Calculated properties

germanium difluoride [C2/c] by r2SCAN+rVV10 → effective hole mass along the ab-plane normal 0.68 m₀, hole effective mass along the b axis 2.1 m₀, a-axis hole mass m_h,a 11 m₀
BaAg2CuF6 [P21/c] by r2SCAN → hole effective mass along the b axis 3.0 m₀, hole effective mass at 6 degrees from the crystallographic a direction 13 m₀, hole effective mass at 6° from the normal to the ab plane 26 m₀
Cd₂GaSbO₆ [R3] by r2SCAN → basal-plane hole effective mass 2.0 m₀, hole effective mass along [001] 2.8 m₀
radium strontium indium oxide (RaSr₂In₆O₁₂) [P6̄] by r2SCAN → basal-plane hole effective mass 5.9 m₀, hole effective mass along [001] 5.3 m₀